DFT results

| compound | space group | system | method | surface energy [J m-2] |
|---|---|---|---|---|
| Sr3Mg2CdZn3Sb6 | P31m | (10-10) surface | DFT (r2SCAN) | 0.53 |
| HgCd3In2As2S4 | Pmn21, orthorhombic | (010) facet | DFT (r2SCAN) | 0.34 |
| CsPdH3 | Immm, orthorhombic | (015) facet | r²SCAN+rVV10 | 0.26 |
| cesium auride | Fm-3m, cubic | (210) facet | r²SCAN+rVV10 | 0.24 |